Simulation summary

gas-phase reaction Mo(NEtMe)6 → Mo(NEtMe)5 + NEtMe / r2SCAN-D4//PBE0-D3(BJ) (remark: not checked against measurements; the functionals disagree widely) / bond dissociation enthalpy, ΔH_298 155.2 kJ/mol
O₃ on 4H-polytype SiC(0001) whose top Si atoms each carry one H, coverage 1.02 per nm², reacted: split into OH (with H from the surface, on Si) and O2H (with H from the surface, on Si), 1 O-O bond opened / RPBE-D3//r2SCAN+rVV10 (remark: not checked against measurements; other products may be lower) / E_ads for reactive adsorption from the gas phase (negative if exothermic) -6.64 eV
amorphous oxide with a metal composition of In:Ga:Zn = 5:1:3, O atom (bonded to 3 In and 1 Zn; 3.17 Å from the defect) at an O vacancy holding two H (charge +2; as one H on metal and a hydroxyl; the missing O was bonded to 3 In and 1 Zn; nearest metals In at 2.1 Å, In at 2.1 Å, In at 2.6 Å, Zn at 2.7 Å and In at 3.6 Å) / r²SCAN (remark: not checked against measurements; a learned potential made the glass; includes a lasting rearrangement of the glass; without the cell's charged background, about 0.2 eV higher per unit of positive charge; with the core hole its sign may differ) / initial-state O 1s core-level binding energy shift relative to the O average in the defect-free film 0.43 eV / O 1s binding energy shift in the initial-state approximation, relative to the same atom without the defect 0.02 eV
monoclinic (P21/c) HfO2 with N on 3.12% of the anion sites and F on 3.12% of the anion sites, no external stress, supercell composition Hf₃₂O₆₀N₂F₂ / r2SCAN+rVV10 (remark: not checked against measurements) / Hill bulk modulus, BH 207 GPa / Hill shear modulus, GH 104 GPa